DFT results

cubic AgCdSb (space group F-43m, No. 216); DFT-r2SCAN; volumetric mass density: 7.83 g/cm³; E_hull (compound itself excluded from the hull): 65 meV/atom; D(E_F): 0.29 per eV per atom
cubic Cu₂Mn₃O₈Zn (space group P4₃32, No. 212); r2SCAN+U; volumetric mass density: 5.60 g/cm³; E_hull (compound itself excluded from the hull): 21 meV/atom
triclinic Mg₂O₁₂Zr₅ (space group P-1, No. 2); DFT-r2SCAN; volumetric mass density: 5.20 g/cm³; E_hull (compound itself excluded from the hull): 44 meV/atom; cohesive energy per atom: 7.01 eV/atom
hexagonal Ag₃Au₂Ba₃ (space group P-62m, No. 189); DFT-r2SCAN; volumetric mass density: 7.32 g/cm³; E_hull (compound itself excluded from the hull): 40 meV/atom; cohesive energy per atom: 3.18 eV/atom; D(E_F): 0.28 per eV per atom
Heusler Cu₂InTb; DFT-r2SCAN; volumetric mass density: 9.29 g/cm³; E_hull (compound itself excluded from the hull): 29 meV/atom; D(E_F): 0.32 per eV per atom
Zn3Al2Te6 (space group R3); DFT-r2SCAN; volumetric mass density: 5.04 g/cm³; E_hull (compound itself excluded from the hull): 17 meV/atom; cohesive energy per atom: 2.84 eV/atom
Sr3Mg3Hg8 (space group Immm); DFT-r2SCAN; volumetric mass density: 8.86 g/cm³; E_hull (compound itself excluded from the hull): 14 meV/atom; cohesive energy per atom: 1.44 eV/atom; D(E_F): 0.44 per eV per atom
CuPt-ordered GaAlAs2 (space group R3m); r2SCAN+rVV10; volumetric mass density: 4.52 g/cm³; E_hull (compound itself excluded from the hull): 3 meV/atom; cohesive energy per atom: 3.75 eV/atom